Calculated properties

| compound | case | method | Voronoi spin population of the atom [electrons] |
|---|---|---|---|
| monoclinic HfO<sub>2</sub> | nearest-neighbor C<sub>O</sub>–C<sub>O</sub> pair, charge -1, spin 1/2, on the O site with 4 Hf at a mean 2.20 Å and the O site with 3 Hf at a mean 2.08 Å, about C1 symmetry, nucleus: Hf with 5 O at 2.03 to 2.46 Å and 2 C at 2.12 to 2.17 Å, 2.17 Å from the atom with the most spin | r²SCAN on HSE06 geometries | 0.013 |
| cubic diamond (C) | Cl<sub>C</sub>, charge +1, spin 1, about C2v symmetry, nucleus: C with 4 C at 1.52 to 1.54 Å, 3.65 Å from the atom with the most spin, mean of 4 alike | r²SCAN on HSE06 geometries | 0.013 |